Calculated properties

r2SCAN+rVV10 gives tetragonal Ag2WS4 [P-42m] a monolayer IP of 5.75 eV, an electron affinity (EA) of a single layer of 4.12 eV, a layer thickness between outermost atomic planes of 2.76 angstrom, a lattice strain on going from bulk to free-standing monolayer of 0.3 %, a stacking period per layer in the parent crystal of 5.28 angstrom and a shortest distance between atoms in adjacent layers of 3.55 angstrom.
r2SCAN+rVV10 predicts that SnSe2 [R-3m] has a monolayer IP of 6.33 eV, an electron affinity (EA) of a single layer of 5.23 eV, a layer thickness between outermost atomic planes of 3.15 angstrom, a lattice strain on going from bulk to free-standing monolayer of -0.2 %, a stacking period per layer in the parent crystal of 6.34 angstrom and a shortest distance between atoms in adjacent layers of 3.88 angstrom.